DFT results

[r2SCAN meta-GGA] paraelectric LiNbO3: incompressibility = 159 GPa; vs experimental value: LiNbO3 (R3c): bulk modulus = 112 GPa
[SevenNet-0 (machine-learned potential)] tetragonal Ta2Ru4NiIr (P4/mmm): incompressibility = 268 GPa
[MACE-MPA-0 (machine-learned potential)] tetragonal Ru2CoNiAl4 (P4mm): incompressibility = 183 GPa
[PET-MAD-S 1.6+D3(BJ) (machine-learned potential)] monoclinic C2N2Se4 (P21/c): incompressibility = 11 GPa
[HSE06 hybrid DFT] monoclinic CaCoGe (C2/m), under 6 GPa: incompressibility = 73 GPa
[rev-vdW-DF2] monoclinic InAsS (C2/m), with the lattice vectors of InSbS: incompressibility = 9 GPa
[DFT (PBEsol)] Ba2RuCdO6 (Fm-3m): incompressibility = 131 GPa
[PET-MAD-S 1.6+D3(BJ) (machine-learned potential)] trigonal RbCdInCl6 (P312): incompressibility = 18 GPa
[DFT (PBEsol)] orthorhombic Cu2PbTe3 (Imm2): incompressibility = 50 GPa
[DFT (PBEsol)] orthorhombic Nb3Pd4Si4 (Immm): incompressibility = 196 GPa
[r2SCAN meta-GGA] trigonal Mn6C (P-31m): incompressibility = 307 GPa
[HSE06 hybrid DFT] Ca2MgAsN (P4/mmm): incompressibility = 73 GPa
[r2SCAN meta-GGA] hexagonal TiCo7 (P-6m2) (remark: doubtful): incompressibility = 206 GPa
[SOGGA] L21 TiCu2Al: incompressibility = 152 GPa
[PET-OMat-S (machine-learned potential)] trigonal KNaPH (P3m1): incompressibility = 16 GPa
[PET-OMat-S (machine-learned potential)] cubic LaPd4Ag (F-43m): incompressibility = 110 GPa
[DFT (PBEsol)] rhombohedral ZnIrF6 (R-3): incompressibility = 34 GPa
[MACE-MPA-0 (machine-learned potential)] monoclinic MoSn3S6Se2 (C2/m): incompressibility = 31 GPa
[SevenNet-l3i5 (machine-learned potential)] orthorhombic Ru3Pt2PdNi6 (Pmm2): incompressibility = 221 GPa
[HSE06 hybrid DFT] tetragonal WRu2Zn (P4/mmm): incompressibility = 245 GPa
[r2SCAN meta-GGA] BaZn2Si (Pmmn): incompressibility = 51 GPa
[rev-vdW-DF2] Ca2PbI6 (P-31m): incompressibility = 14 GPa
[DFT (PBEsol)] cubic HfCo5 (F-43m): incompressibility = 214 GPa
[DFT (PBEsol)] tetragonal HfFe4Zn2Ge (P4/mmm) (remark: doubtful: it relaxed to a cell whose proportions differ from the given one's by over 8%): incompressibility = 183 GPa
[PET-MAD-S 1.6 (machine-learned potential)] rhombohedral LaCdPS (R-3m), with the lattice vectors of LaZnPS: incompressibility = 74 GPa
[PET-OMat-S (machine-learned potential)] InGa4N2As3 (Imm2): incompressibility = 82 GPa
[DFT (PBEsol)] tetragonal NaLiWO4 (I-4): incompressibility = 31 GPa
[SevenNet-l3i5+D3(BJ) (machine-learned potential)] triclinic Y4N2STeSe (P-1), P-1 ordering, 80% unlike pairs: incompressibility = 59 GPa
[HSE06 hybrid DFT] MgGaAlSe3Te (P1): incompressibility = 36 GPa
[rev-vdW-DF2] Ti3S5Te (P31m), on the lattice of Hf3S5Te: incompressibility = 12 GPa
[MACE-MPA-0 (machine-learned potential)] trigonal Ta3Ru3Cu4 (P3m1): incompressibility = 169 GPa
[r2SCAN meta-GGA] rhombohedral Sc4PtAu2Ga (R-3m), with the lattice vectors of Sc4PtCu2Ga: incompressibility = 153 GPa